r2SCAN predicts that AlIn₂ScN₄ in Cm (remark: doubtful) has a reciprocal of the direction-averaged inverse hole effective mass of 1.182 m_0.